Calculated properties

compound; space group; case; theory; calculated bandgap energy [eV]; expt.
La2NiGa; R3m; -; PBEsol; 0.00; -
Ag3InGa2O6; C2/m; -; HSE06; 1.85; -
trigonal Ca₂CdZn₃Te₆; P3m1, No. 156; -; HSE06; 2.02; -
monoclinic Y₆C₂NO₃; C2/m, No. 12; -; r2SCAN; 0.00; -
rhombohedral Zr₄Pt₃NiGe₄; R3m, No. 160; at the lattice parameters of Ti₄Pt₃NiGe₄; r2SCAN0; 2.07; -
triclinic KAgZnSeS; P1̄, No. 2; -; HSE06; 2.57; -
wurtzite-stannite Ag₂ZnSiS₄; -; biaxial ε_∥ = +1%, (001) plane; HSE06; 2.56; unstrained Ag2ZnSiS4 (monoclinic, Pc): band gap 3.28 eV (direct)
CaSnSe2; R-3m; -; evGW@r2SCAN; 1.60; -
tetragonal MnSi₂; P4/mmm, No. 123; -; HSE06; 0.00; -
tetragonal K₂SrLa₃Ca₆; I4mm, No. 107; -; HSE06; 0.00; -
rhombohedral CoPt₂Al₄; R3̄m, No. 166; (0001) plane strained biaxially by +2.4%, remaining dimensions unchanged; r2SCAN; 0.00; -
Sr2Sb2O7; Imma; -0.8% biaxial strain in the (001) plane; HSE06; 3.37; unstrained Sr2Sb2O7 (weberite, Imma): band gap 4.0 eV
orthorhombic ZrTiNbN₃; Imm2, No. 44; -; HSE06; 0.00; -
Al8NP7; P-4m2; at 3 GPa; TPSSh; 1.45; -
tetragonal B₅N₂P₂As; I4̄m2, No. 119; -; optB88-vdW; 0.40; -
CaSn2S3; P-3m1; -; B3PW91; 1.30; -
TiVTa2C4; P2/m; -; HSE06; 0.00; -
SrO2; Cmcm; +1% biaxial strain in the (001) plane; HSE06; 4.35; -
rhombohedral CsO₃Cl; R3m, No. 160; -; HSEsol; 7.23; -
orthorhombic GaBNP; Pmc2₁, No. 26; under uniaxial strain of -3.6% in the [100] direction, other dimensions fixed; HSEsol; 1.15; -
tetragonal Ag₂ScGaSe₄; I4̄, No. 82; -; PBE0; 3.08; -
monoclinic LiLu₂RuO₆; P2₁/c, No. 14; -0.8% uniaxial strain parallel to [010]; PBEsol+DMFT; 1.02; -
monoclinic Mg₃Zn₂O₅; C2/m, No. 12; biaxial ε_∥ = +1.5%, (010) plane; HSE06; 4.19; -
IO2F; Cc; +3% biaxial strain in the (010) plane, other dimensions held; GW (G0W0@r2SCAN); 4.06; -
rhombohedral LaPdAl₄Ge₂; R3̄m, No. 166; -; HSE12; 0.00; -
orthorhombic CaGeO₃ perovskite; -; +1% uniaxial strain parallel to [001]; LDA (VWN); 2.22; -
monoclinic CdBiSbF₈; Cm, No. 8; at the lattice parameters of MgBiSbF₈; HSE06+D3(BJ); 5.49; -
tetragonal InGaSb₂; P4/nmm, No. 129; -; OFR2; 0.00; Ga0.5In0.5Sb (alloy, F-43m): band gap 0.43 eV
rhombohedral Ba₃Sc₄O₉; R3, No. 146; at the lattice parameters of Ba₃Lu₄O₉; HSE06; 4.74; -
HfSnO4; P-421m; -; LDA; 2.39; -
hexagonal antiperovskite Ba₃NBi; -; -; rev-vdW-DF2; 0.56; -
monoclinic ZrTiSe₅S; Pm, No. 6; -; r2SCAN+D3(BJ); 0.33; -